Simulation summary

[r2SCAN+rVV10] cubic LaRh₂(111) on a hexagonal C(0001) substrate: work per unit area to separate the interface into two free surfaces = 1.28 J/m^2, shortest film–substrate distance = 2.15 angstrom, ΔΦ (LaRh₂ relative to C) = -1.23 eV
[r2SCAN+rVV10] R-3m Sb2Te3(0001) on I-42d AgGaTe2(101): work per unit area to separate the interface into two free surfaces = 0.239 J/m^2, shortest film–substrate distance = 2.89 angstrom, dipole potential step across the interface = -0.221 eV
[r2SCAN+rVV10] monoclinic ZrSe₃(001) on a tetragonal CuInS₂(110) substrate: work per unit area to separate the interface into two free surfaces = 0.359 J/m^2, shortest film–substrate distance = 2.92 angstrom, dipole potential step across the interface = -0.359 eV
[r2SCAN+rVV10] rhombohedral LaCuO₂(01-12) on an orthorhombic KCuO₂(010) substrate: work per unit area to separate the interface into two free surfaces = 0.380 J/m^2, shortest film–substrate distance = 2.62 angstrom, dipole potential step across the interface = 2.29 eV
[r2SCAN+rVV10] cubic InTe(100) on an orthorhombic CuSe₂(101) substrate: work per unit area to separate the interface into two free surfaces = 0.694 J/m^2, shortest film–substrate distance = 2.79 angstrom, ΔΦ (InTe relative to CuSe₂) = -0.806 eV
[r2SCAN+rVV10] hexagonal TaSi₂(10-10) on a cubic TiC(100) substrate: work per unit area to separate the interface into two free surfaces = 2.74 J/m^2, shortest film–substrate distance = 1.93 angstrom, ΔΦ (TaSi₂ relative to TiC) = -0.790 eV
[r2SCAN+rVV10] Fm-3m Pt(110) on Pnnm InS(100) (remark: this method failed a lab check: work of separation): work per unit area to separate the interface into two free surfaces = 1.98 J/m^2
[r2SCAN+rVV10] Na(110)–N-terminated Ta₂N(−12−11) interface: reversible work per unit area to separate the interface into two free surfaces = 1.07 J/m^2, adhesion work (no more than twice the surface energy of the metal) = 0.526 J/m^2, angle of contact = 0 degrees, interfacial separation = 1.73 angstrom